Crystal & Space group & System & Method & Remark & Result & observed \\
\hline
hexagonal Au$_2$AgGe & P$\bar{6}$m2 & - & DFT (PBEsol) & doubtful & density ρ 12.33 g/cm³; mean nearest-neighbor separation 2.685 Å; a 3.965 Å; lattice constant c 5.681 Å; ⟨d⟩ from the Ge site to its 6 NNs 2.675 Å & - \\
half-Heusler ScPtSb & F-43m & - & CHGNet 0.3.0 (machine-learned potential) & - & atomic volume 22.0 Å³/atom & - \\
NbCoSn & F-43m & +0.75% biaxial strain in the (001) plane & DFT (PBEsol) & without LO-TO splitting & maximum zone-center phonon frequency (no LO-TO splitting) 254 cm-1 & - \\
GeSi5N8 & Pm & +2.4% uniaxial strain along [001] & GFN1-xTB (tight binding) & - & atomic volume 11.7 Å³/atom & - \\
hexagonal Pd$_3$Ni$_3$GeSi$_2$ & P$\bar{6}$ & (0001) plane strained biaxially by +2.4%, remaining dimensions unchanged & DFT (PBE) & - & calculated bandgap energy 0.00 eV & - \\
monoclinic SnGe$_3$Si$_2$N$_8$ & Pm & - & SevenNet-l3i5 (machine-learned potential) & - & enthalpy of formation -0.28 eV/atom & - \\
NiAs-type MoN & P63/mmc & +1% uniaxial strain along [11-20] & DFT (PBEsol) & - & lattice constant c 5.627 Å; density ρ 9.271 g/cm³; mean nearest-neighbor separation 2.160 Å; shortest N–X distance (X in the first shell) 2.160 Å; maximum first-shell N–neighbour separation r$_{max}$ 2.163 Å; average Poisson strain -0.246 % & unstrained MoN (hexagonal): density 9.2 g/cm³ (298 K) \\
hexagonal ZrMoS$_4$ & P$\bar{6}$m2 & (0001) in-plane biaxial strain of -1.6% & PBE+D3(BJ) & - & a 3.284 Å; lattice constant c 12.09 Å; density ρ 4.638 g/cm³; mean nearest-neighbor separation 2.471 Å; shortest Zr–X distance (X in the first shell) 2.512 Å; maximum first-shell Zr–neighbour separation r$_{max}$ 2.512 Å & - \\
ScGaAl2O6 & P-3m1 & - & DFT (PBEsol) & - & atomic volume 9.9 Å³/atom & - \\
orthorhombic ordered In$_{0.5}$Al$_{0.5}$Sb & Pmn2$_1$ & (100) in-plane biaxial strain of -1.5% & DFT (PBE) & - & atomic volume 32.7 Å³/atom & - \\
trigonal ordered SnS$_{1.5}$Se$_{0.5}$ & P$\bar{3}$m1 & - & r2SCAN+D3(BJ) & - & density ρ 4.862 g/cm³; mean nearest-neighbor separation 2.639 Å; a 3.616 Å; lattice constant c 24.89 Å; ⟨d⟩ from the Sn site to its 6 NNs 2.648 Å & - \\
orthorhombic LiFeNbO$_4$ & Imma & - & DFT (LDA) & - & atomic volume 10.7 Å³/atom & - \\
TiNbO4 & Cmmm & - & DFT (LDA) & - & atomic volume 10.8 Å³/atom & - \\
orthorhombic BaPbZr$_2$O$_6$ & Amm2 & at 12 gigapascals & DFT (r2SCAN) & doubtful & harmonic average of the effective mass of holes over crystal directions 1.601 m_e & - \\
rhombohedral ScInO$_3$ & R$\bar{3}$ & - & SevenNet-0 (machine-learned potential) & - & atomic volume 12.6 Å³/atom & - \\
hcp zinc & P6$_3$/mmc & - & PBE+D3(BJ) & - & density of states within about 0.2 eV of the Fermi energy 0.182 states/eV per atom; average band velocity magnitude at E$_F$ 14.36 10⁵ m/s & - \\
cubic Fe$_7$W & Im$\bar{3}$m & - & EAM (force field) & - & speed of sound (longitudinal, polycrystalline) 5.776 km s⁻¹; transverse elastic wave velocity in the polycrystal 3.072 km s⁻¹; Debye temperature (elastic) 445.3 K & - \\
LiMn4Fe3O12 & Im-3 & - & PBE+U & - & enthalpy of formation -1.72 eV/atom & - \\
trigonal Al$_2$WHfN$_4$ & P3m1 & - & PET-OMat-S (machine-learned potential) & - & wavenumber of the lowest-lying optical phonon at the Brillouin zone centre (negative if imaginary) -132.6 cm-1 & - \\
trigonal InGaAlP$_3$ & P3m1 & -2.25% [1$\bar{1}$00] uniaxial strain, lateral dimensions fixed & DFT (PBE) & - & energy relative to the unstrained structure 5.001 meV/atom; uniaxial stress σ (positive in tension) -3.116 GPa & - \\
trigonal Ge$_2$BiGaS$_5$ & P3m1 & at 1.5 gigapascals & rev-vdW-DF2 & - & relative volume change -3.130 % & - \\
MgAu4Sn & F-43m & on the lattice of MgCu4Sn & DFT (PBE) & - & mean nearest-neighbor separation 2.650 Å; ⟨d⟩ from the Au site to its 6 NNs 2.509 Å & - \\
tetragonal AgYSi$_2$O$_6$ & P4/mmm & at 4 gigapascals & PET-OMat-S (machine-learned potential) & - & atomic volume 9.4 Å³/atom & - \\
monoclinic Mg$_2$CdZnSe$_4$ & Cm & - & DFT (PBE) & - & atomic volume 26.8 Å³/atom & - \\
C15b Laves phase MgCu$_4$Sn & - & +1.5% strain applied along the [110] axis & PET-OMAD-S (machine-learned potential) & - & atomic volume 14.2 Å³/atom & - \\
trigonal BaCa$_2$F$_6$ & P$\bar{3}$m1 & (0001) in-plane biaxial strain of +1.6% & HSE06@PBE & - & calculated direct band gap 8.954 eV & - \\
tetragonal TiMoN & I4$_1$md & +2.4% strain applied along the [100] axis & SCAN & - & calculated bandgap energy 0.00 eV & - \\
monoclinic Ge$_4$SSe$_2$Te & Pm & (001) in-plane biaxial strain of +2% & rev-vdW-DF2 & - & CBM effective mass 0.24 m_e & - \\
HfZrS2Se2 & P3m1 & -1.2% biaxial strain in the (0001) plane & LDA+SOC & - & calculated bandgap energy 0.00 eV & - \\
cubic sodium molybdate & - & (111) plane strained biaxially by +1.5%, remaining dimensions unchanged & DFT (PBE) & - & energy relative to the unstrained structure 1.919 meV/atom; direction-averaged in-plane stress σ$_{ip}$ (positive for tension) 1.648 GPa & - \\
Sn3Se4S2 & - & sheet, +1% uniaxial strain in its plane, at right angles to a shortest lattice vector & DFT (PBE) & - & harmonic average of the effective mass of holes over crystal directions 0.448 m_e; energy relative to the unstrained structure 0.727 meV/atom; uniaxial membrane stress (negative in compression) 0.565 N/m & - \\
trigonal AlB$_2$P$_2$Sb & P3m1 & - & MACE-MPA-0 (machine-learned potential) & - & atomic volume 16.9 Å³/atom & - \\